DFT results

| formula | space group | functional | result |
|---|---|---|---|
| IrRh2 | Cmcm | r²SCAN+rVV10 | adhesion energy per unit area on MgO(001) at the r²SCAN+rVV10 level 1.26 J m⁻²; interfacial energy with MgO(001) (r2SCAN+rVV10) 3.30 J m⁻²; ratio of work of adhesion to work of cohesion for the interface with MgO(001) (DFT, r2SCAN+rVV10) 0.19 |
| Ta5Ga2Si | I4/mcm | r²SCAN+rVV10 | adhesion energy per unit area on MgO(001) at the r²SCAN+rVV10 level 1.17 J m⁻²; ratio of work of adhesion to work of cohesion for the interface with MgO(001) (DFT, r2SCAN+rVV10) 0.19 |